First-principles data

In(SeO3)(OH) in P-1, V_O, site 2i at 0.14 0.16 0.71, in the growth that favours it most / r2SCAN with HSE06 band edges (remark: further charges may be stable) / E_form at the VBM (q = +2) -2.17 eV / E_form at the VBM (q = +1) -0.94 eV / E_form at the VBM (q = 0) 1.48 eV
gallium aluminum phosphide Ga3AlP4 in I-42m, P_Ga, site 2a at 0 0 0, in the growth that favours it most / r2SCAN with HSE06 band edges / E_form at the VBM (q = +2) -0.35 eV / E_form at the VBM (q = +1) 0.67 eV / E_form at the VBM (q = 0) 2.02 eV / E_form at the VBM (q = -1) 4.02 eV / E_form at the VBM (q = -2) 6.36 eV / E_form at the VBM (q = -3) 9.40 eV
TiSi2O6 in C2/c, Mn on Ti's site, in the growth that favours it most / r2SCAN with HSE06 band edges (remark: further charges may be stable) / E_form at the VBM (q = -1) 3.92 eV / E_form at the VBM (q = -2) 8.51 eV
half-Heusler TaRuSb, O_Sb, in the growth that favours it most / r2SCAN with HSE06 band edges (remark: further charges may be stable) / E_form at the VBM (q = +1) 6.43 eV / E_form at the VBM (q = 0) 6.16 eV / E_form at the VBM (q = -1) 6.74 eV / E_form at the VBM (q = -2) 7.84 eV / E_form at the VBM (q = -3) 8.92 eV
scandium aluminum nitride ScAlN2 in Pmc21, Si_Al, in the growth that favours it most / r2SCAN with HSE06 band edges / E_form at the VBM (q = +1) -2.88 eV / E_form at the VBM (q = -1) 5.06 eV
ZnSeO3 in Pnma, V_O, site 8d at 0.19 0.08 0.37, in the growth that favours it most / r2SCAN with HSE06 band edges (remark: further charges may be stable) / E_form at the VBM (q = +2) -2.12 eV / E_form at the VBM (q = +1) -0.52 eV / E_form at the VBM (q = 0) 1.50 eV / E_form at the VBM (q = -1) 5.27 eV / E_form at the VBM (q = -2) 8.13 eV
erbium magnesium selenide Er2MgSe4 in Fd-3m, V_Se, in the growth that favours it most / r2SCAN+rVV10 with HSE06 band edges (remark: further charges may be stable) / E_form at the VBM (q = +2) -1.40 eV / E_form at the VBM (q = +1) 0.47 eV / E_form at the VBM (q = 0) 2.36 eV
CuGeAsS in R3m, S vacancy, in the growth that favours it most / r2SCAN with HSE06 band edges (remark: further charges may be stable) / E_form at the VBM (q = 0) 0.74 eV
hafnium zirconium oxide HfZrO4 in Cmmm, Zr_i, in the growth that favours it most / r2SCAN with HSE06 band edges (remark: further charges may be stable) / E_form at the VBM (q = +4) -12.09 eV / E_form at the VBM (q = +3) -8.55 eV / E_form at the VBM (q = +2) -4.97 eV / E_form at the VBM (q = +1) -0.57 eV / E_form at the VBM (q = 0) 3.75 eV / E_form at the VBM (q = -1) 8.39 eV
K3Au3Sb2 in R-3m, interstitial K, in the growth that favours it most / r2SCAN+rVV10 with HSE06 band edges / E_form at the VBM (q = +1) 0.11 eV / E_form at the VBM (q = 0) 1.49 eV
lanthanum zinc gallium selenide La3ZnGaSe7 in P63, V_Zn, in the growth that favours it most / r2SCAN+rVV10 with HSE06 band edges / E_form at the VBM (q = +2) 1.09 eV / E_form at the VBM (q = +1) 1.18 eV / E_form at the VBM (q = 0) 1.40 eV / E_form at the VBM (q = -1) 1.65 eV / E_form at the VBM (q = -2) 2.20 eV
strontium titanium nitride Sr5Ti2N6 in C2/c, Co_Ti, in the growth that favours it most / r2SCAN with HSE06 band edges (remark: further charges may be stable) / E_form at the VBM (q = -3) 8.04 eV